Crystal; Space group; Case; Method; Remark; Maximum atom-resolved spin moment [Bohr magnetons]
2H-copper aluminum dioxide; P6_3/mmc; point defect Sb_Cu, site fraction 1/8; WC; -; 0.000
LiFeAl2O6; C2/m; (010) surface, 8.4 Å film; HSE06; not the ground state; 2.829
orthorhombic uranium monosilicide (010) surface; Pnma; film 3.5 angstroms in thickness; PBEsol; doubtful; 2.353
monoclinic In2MnZr2S6 (010) surface; C2/m; film 10.9 angstroms in thickness; HISS; not the ground state; 4.499
trigonal ZrP2O6F2; P-3; point defect V_P⁰, 33-atom supercell; rev-vdW-DF2; -; 1.210
MnFe2Ni2; R-3m; (0001) surface, 4.0 Å film; HSE06; -; 4.037
MnCu2TeO6; R3; -; LDA; -; 2.344
tetragonal Tb2BiO2 (100) surface; I4/mmm; film 5.8 angstroms in thickness; HSE06; -; 5.911
tetragonal Ba2VO4; I4/mmm; -; r2SCAN+rVV10; -; 0.846
monoclinic K6Cd6OCl17; C2; -; r²SCAN; -; 0.744
KNaGdTaO5; P4/nmm; -; r²SCAN; -; 6.944
VPt3S3Se5; Cm; sheet, 2 layers; r2SCAN+D3(BJ); -; 1.272
rhombohedral FeCuO3; R-3; -; WC; "not the ground state; doubtful: the moment doesn't fit the electron count, so bands are partly filled on this k-mesh"; 2.043
monoclinic VSiO3; C2/c; -; r2SCAN+D3(BJ)-ATM; not the ground state; 2.434
tetragonal MnRh2S4; I4_1/amd; -; PBEsol; -; 3.576
monoclinic europous iodide; -; -; r²SCAN; -; 6.611
spinel nickel orthogermanate; -; point defect Pd_Ni, site fraction 1/8; PBEsol; -; 1.558
orthorhombic In2MnTeO8; Cmmm; -; r²SCAN; -; 2.642
Bi2O2Se; I4/mmm; Cd substituting for Bi, 1 in 10; LMBJ; -; 0.177
PtFeO2; -; thin (11-20)-oriented layer, thickness: approx. 8 Å, indexing: ordered cell, substitution: Cr for outermost Fe; HSE03; -; 2.520
monoclinic Tl2ReCl2Br4 (110) surface; C2/m; film 23.0 angstroms in thickness; r²SCAN; not the ground state; 2.038
β-trisilicon tetranitride; P6_3/m; point defect Nb_Si, doped with 8.33% niobium; r²SCAN; doubtful: differences from other cells or methods may come from unequal k-meshes, smearings or other settings; 0.458
cubic BaSrCrNbO6; F-43m; -; LDA+U; not the ground state; 2.740
VPt2SSe5; -; free-standing 2D crystal; GAM; -; 1.453